Calculated properties

When the reaction Ir(EtCp)(chd)* → Ir(EtCp)* + chd* on Ir(111) precovered with 5.0 O per nm² (1.61 nm² cell, chd: 1,3-cyclohexadiene) is calculated with harmonic transition-state theory on rev-vdW-DF2 (remark: this method missed its lab check on clean surfaces' barriers; the path may rise further; any barrier to entering the layer is left out; only an estimate, as no saddle converged; may be too fast, as any rise to the separated fragments isn't counted), the log10 of the reaction probability per collision from the gas (300 °C, if the layer doesn't block it) is 0.0. We ran harmonic transition-state theory on r²SCAN+rVV10//rev-vdW-DF2 on acac loss from adsorbed Ru(acac)2(CO)2, giving Ru(acac)(CO)2* and acac*, over Ru(0001) at a precoverage of 5.0 O atoms per nm² (1.59 nm² cell, acac: acetylacetonate) (remark: the same calculation in rev-vdW-DF2 missed its lab check on clean surfaces' barriers; a lower path may have been missed; any barrier to entering the layer is left out; DFT didn't follow the whole path; may be too fast, as any rise to the separated fragments isn't counted) and found that its log10 of the reaction probability per collision from the gas (300 °C, if the layer doesn't block it) is 0.0. We ran harmonic transition-state theory on optB88-vdW//rev-vdW-DF2 on the reaction Ru(acac)2(CO)2* → Ru(CH3C(O)CC(CH3)O)(acac)(CO)2* + H* on Al-terminated RuAl(100) precovered with 14.9 Al per nm² (1.61 nm² cell, acac: acetylacetonate) (remark: the same calculation in rev-vdW-DF2 missed its lab check on clean surfaces' barriers; the layer is metastable; may be too fast, as any rise to the separated fragments isn't counted) and found that its log10 of the reaction probability per collision from the gas (300 °C) is -4.7. We ran harmonic transition-state theory on RPBE//rev-vdW-DF2 on the reaction Ni(CH2CHCH2)(Cp)* → Ni(Cp)* + CH2CHCH2* on Al/Ni-terminated NiAl(110) precovered with 4.3 C2H5 per nm² (slab area 0.94 × 10⁻¹⁴ cm² per cell) (remark: the layer rearranges into a higher form than its reference, and a lower one may exist; DFT didn't follow the whole path; may be too fast, as any rise to the separated fragments isn't counted) and found that its log10 of the reaction probability per collision from the gas (300 °C, if the layer doesn't block it) is -40.1. When the reaction ScCp3* → ScCp2* + (Cp)* on Al/Sc-terminated Al3Sc(111) precovered with 6.9 H per nm² (slab area 2.03 × 10⁻¹⁴ cm² per cell) is calculated with harmonic transition-state theory on optB88-vdW//rev-vdW-DF2 (remark: the same calculation in rev-vdW-DF2 missed its lab check on clean surfaces' barriers; the surface itself rearranges; the search may have missed a lower arrangement of the layer; any barrier to entering the layer is left out; only an estimate, as no saddle converged; may be too fast, as any rise to the separated fragments isn't counted), the log10 of the reaction probability per collision from the gas (300 °C, if the layer doesn't block it) is 0.0. We ran harmonic transition-state theory on rev-vdW-DF2 on the reaction Mo((CH3)3CN)2Cl2* → Mo((CH3)3CN)2Cl* + Cl* on Mo(110) precovered with 5.7 CH3 per nm² (slab area 1.75 × 10⁻¹⁴ cm² per cell) (remark: this method missed its lab check on clean surfaces' barriers; the saddle has no imaginary mode on a rigid slab; may be too fast, as any rise to the separated fragments isn't counted) and found that its log10 of the reaction probability per collision from the gas (300 °C, if the layer doesn't block it) is 0.0. We ran harmonic transition-state theory on RPBE//rev-vdW-DF2 on the surface step HCl_ads → Cl_ads + H_ads on CoSi2(111) (Si-terminated) with 5.4 N per nm² preadsorbed (slab area 1.12 × 10⁻¹⁴ cm² per cell) (remark: the surface itself rearranges; counts from the reactant's rearranged layer; may include a further rebuilding of the surface; the layer is metastable) and found that its log10 of the reaction probability per collision from the gas (300 °C, if the layer doesn't block it) is -4.5. When the decomposition of MoO2Br2* to MoO2Br* + Br* over silicon-terminated Mo3Si(110) with preadsorbed hydrogen (14.8 atoms/nm²) (slab area 1.35 × 10⁻¹⁴ cm² per cell) is calculated with harmonic transition-state theory on optB88-vdW//rev-vdW-DF2 (remark: the same calculation in rev-vdW-DF2 missed its lab check on clean surfaces' barriers; the barrier may be too high, as the path starts above the reactants' lowest state; the layer rearranges into a higher form than its reference, and a lower one may exist; may be too fast, as any rise to the separated fragments isn't counted), the log10 of the reaction probability per collision from the gas (300 °C, if the layer doesn't block it) is 0.0. When the decomposition of SiHCl3* to SiHCl2* + Cl* over silicon-terminated TaSi2(10-12) with preadsorbed bromine (7.9 atoms/nm²) (slab area 1.53 × 10⁻¹⁴ cm² per cell) is calculated with harmonic transition-state theory on r²SCAN+rVV10//rev-vdW-DF2 (remark: the same calculation in rev-vdW-DF2 missed its lab check on clean surfaces' barriers; the layer has a lower arrangement that the search missed; the surface itself rearranges; the layer rearranges into a higher form than its reference, and a lower one may exist; may include a further rebuilding of the surface; only an estimate, as no saddle converged), the log10 of the reaction probability per collision from the gas (300 °C, if the layer doesn't block it) is -25.4. When the reaction Rh(EtCp)(chd)* → Rh(chd)* + (EtCp)* on Rh(111) precovered with 7.6 CO per nm² (1.57 nm² cell, chd: 1,3-cyclohexadiene) is calculated with harmonic transition-state theory on optB88-vdW//rev-vdW-DF2 (remark: the same calculation in rev-vdW-DF2 missed its lab check on clean surfaces' barriers; a lower path may have been missed; any barrier to entering the layer is left out; DFT didn't follow the whole path; may be too fast, as any rise to the separated fragments isn't counted), the log10 of the reaction probability per collision from the gas (300 °C, if the layer doesn't block it) is 0.0. When the CH4* → CH3* + H* step on Al3Ti(110) with Al termination and 8.6 CH3 per nm² preadsorbed (slab area 1.4 × 10⁻¹⁴ cm² per cell) is calculated with harmonic transition-state theory on rev-vdW-DF2 (remark: this method missed its lab check on clean surfaces' barriers; the layer has a lower arrangement that the search missed; the surface itself rearranges; counts from the reactant's rearranged layer; the top may be too high, as its layer is in a higher form than the reactant's; the layer is metastable), the log10 of the reaction probability per collision from the gas (300 °C, if the layer doesn't block it) is -24.7. We ran harmonic transition-state theory on RPBE//rev-vdW-DF2 on the reaction HI* → H* + I* on Ru/Si-terminated CsCl-type RuSi(110) precovered with 5.1 I per nm² (slab area 0.97 × 10⁻¹⁴ cm² per cell) (remark: any barrier to entering the layer is left out) and found that its log10 of the reaction probability per collision from the gas (300 °C, if the layer doesn't block it) is -7.8.